Calculated properties

Hf3Ni2PtZn3 (P-62m) | DFT-r2SCAN | volume-normalized absorption cross section of a small nanosphere in water (400–700 nm): 13 μm²/μm³ | volume-normalized absorption cross section of a small nanosphere in water (700–1350 nm): 7.5 μm²/μm³
tetragonal MnNi12Cu3 (P4/mmm) | DFT-r2SCAN | E_form: 0.0 eV/atom
monoclinic NaPbMnBr5 (C2/c) | r²SCAN+U+rVV10 shifted to the HSE06 gap | n(589 nm) at 56° from c: 1.98 | b-axis refractive index at 589 nm: 1.98 | refractive index at 589 nm for light polarized at 31° to a: 2.00
monoclinic Na2CePrSe4 (P2/m) | DFT-HSE06 (remark: 4f levels left out) | calculated energy band gap: 2.7 eV
Ca3AgGa3Sn2 (P-62m) | DFT-r2SCAN | interband imaginary permittivity ε″ at 0.5 eV: 8.0 | interband imaginary permittivity ε″ at 0.75 eV: 19 | interband imaginary permittivity ε″ at 1 eV: 48 | interband imaginary permittivity ε″ at 1.25 eV: 45 | interband imaginary permittivity ε″ at 1.5 eV: 29 | interband imaginary permittivity ε″ at 2 eV: 30
tetragonal Ir4Al (I4/m) | DFT-r2SCAN | calculated energy band gap: 0.0 eV
tetragonal EuOsIrSi2 (I-4m2), 193Ir Mössbauer spectroscopy | DFT-r2SCAN | isomer shift (IS) at the Ir site relative to Ir metal: 0.00 mm/s
orthorhombic BaMgTe2O7 (Ama2) | DFT-r2SCAN | oxygen 2p occupation number per atom: 5.1 | centre of gravity of the occupied O 2p states with respect to the top of the valence band: -2.33 eV
C12H24N2O6S2V (P1) | r²SCAN+rVV10 | ⟨V_Bader⟩(N): 10.2 Å³ | ⟨V_Bader⟩(H): 5.6 Å³ | ⟨V_Bader⟩(V): 7.7 Å³ | ⟨V_Bader⟩(C): 7.8 Å³ | ⟨V_Bader⟩(O): 16.8 Å³ | ⟨V_Bader⟩(S): 25.9 Å³
La5BiS4 (C2/m) | r²SCAN+rVV10 | average interband ε₂ between 800 and 2500 nm: 12
orthorhombic TaRhB (Cmcm) | DFT-r2SCAN | E_form: -0.7 eV/atom
orthorhombic K2RuBr2Cl4 (Fmmm) | r²SCAN+rVV10 | E_form: -1.4 eV/atom
Y3RuZn2 (Cmmm) | DFT-r2SCAN | plasma energy: 3.47 eV | root-mean-square Fermi velocity: 4.02 ×10⁵ m/s | ρλ: 17.3 ×10⁻¹⁶ Ω m² | smallest principal plasma frequency: 3.21 eV | Drude plasma energy (maximum over directions): 3.64 eV | resistivity–mean free path product along the best axis: 16.0 ×10⁻¹⁶ Ω m²
C12H15Cl2CoN4O (P-1) | r²SCAN+rVV10 | energy above the convex hull: 171 meV atom⁻¹ | energy of cohesion: 4.73 eV/atom | density: 1.72 g/cc
YFeAl2 (Cmcm) | DFT-r2SCAN | ⟨V_Bader⟩(Y): 16.1 Å³ | ⟨V_Bader⟩(Fe): 25.8 Å³ | ⟨V_Bader⟩(Al): 15.9 Å³
monoclinic NaLiZn2Cl6 (C2/c) | r²SCAN+rVV10 shifted to the HSE06 gap | threshold energy for direct absorption of 1 per micrometer: 5.70 eV | calculated blueshift of the absorption onset from the bandgap: 0.10 eV | threshold energy for direct absorption of 10 per micrometer: 6.48 eV | absorption coefficient at 589 nm from direct transitions: 0.00 per μm | ideal solar cell efficiency for a 0.5 μm thick absorber with direct absorption only: 0.0 %
tetragonal LaMg9Pt2 (I41/amd) | DFT-r2SCAN | ⟨V_Bader⟩(La): 29.8 Å³ | ⟨V_Bader⟩(Mg): 11.2 Å³ | ⟨V_Bader⟩(Pt): 57.3 Å³
monoclinic ordered RbSe1.25S0.75 (C2/m) | r²SCAN+rVV10 | E_form: -0.7 eV/atom
Sc2Co3Pt (R-3m) | DFT-r2SCAN | volume-normalized absorption cross section of a small nanosphere in water (400–700 nm): 15 μm²/μm³ | volume-normalized absorption cross section of a small nanosphere in water (700–1350 nm): 3.7 μm²/μm³
tetragonal Ra3Fe2O6 (I4/mmm) | r²SCAN+U | energy above the convex hull: 0.0 meV atom⁻¹ | density: 8.01 g/cc | spin-orbit-corrected formation energy per atom: -2.324 eV/atom
tetragonal CaPd4Ge2 (P42/mnm) | DFT-r2SCAN | interband imaginary permittivity ε″ at 0.5 eV: 62 | interband imaginary permittivity ε″ at 0.75 eV: 43 | interband imaginary permittivity ε″ at 1 eV: 38 | interband imaginary permittivity ε″ at 1.25 eV: 30 | interband imaginary permittivity ε″ at 1.5 eV: 28 | interband imaginary permittivity ε″ at 2 eV: 15
triclinic C38H22Br2N2O6Zn (P-1) | r²SCAN+rVV10 shifted to the HSE06 gap | calculated blueshift of the absorption onset from the bandgap: 0.02 eV | threshold energy for direct absorption of 10 per micrometer: 2.28 eV | absorption coefficient at 589 nm from direct transitions: 0.00 per μm | ideal solar cell efficiency for a 0.5 μm thick absorber with direct absorption only: 12.3 %
orthorhombic Rh6Ga5Ge (Cmmm) | DFT-r2SCAN | volume-normalized absorption cross section of a small nanosphere in water (400–700 nm): 16 μm²/μm³ | volume-normalized absorption cross section of a small nanosphere in water (700–1350 nm): 6.5 μm²/μm³
triclinic Ti2ON2 (P1) | DFT-r2SCAN | E_form: -2.1 eV/atom